PBEsol on HSE06 geometries predicts that a defect pair of a single vacancy and substitutional Be (V_{C}–Be_{C}) in diamond (C) (charge +1, spin 1/2, about Cs symmetry, nucleus: C with 4 C at 1.54 to 1.56 Å, 2.43 Å from the atom with the most spin, mean of 2 alike) (remark: may not be the lowest state of this charge) has a ¹³C isotropic hyperfine parameter a_iso of 9.74 MHz, a b(¹³C) (where A∥ = a + 2b) of 2.42 MHz and an atomic spin population (Voronoi partitioning) of 0.018 electrons.
PBEsol on HSE06 geometries gives Si-site Ca (Ca_{Si}) in 4H-CSi (P6₃mc, hexagonal) (4H polytype, charge 0, spin 1, on the quasi-cubic site of Si, about Cs symmetry, nucleus: C with 3 Si at 1.84 to 1.86 Å and 1 Ca at 2.24 Å, with the most spin, mean of 2 alike) a ¹³C isotropic hyperfine parameter a_iso of 19.8 MHz, a b(¹³C) (where A∥ = a + 2b) of 21.6 MHz and an atomic spin population (Voronoi partitioning) of 0.459 electrons.